Computed values

tetragonal (P42/nmc) HfO2 (clamped to the polar phase's (101) plane at +3% biaxial strain, in its own lowest orientation) was studied in r²SCAN+rVV10 (remark: the tetragonal cell is distorted, and is tetragonal only on average), where its effective coordination number of hafnium equals 6.4, its average bond length of Hf equals 2.126 Å, its effective coordination number of oxygen equals 3.3 and its average bond length of O equals 2.131 Å.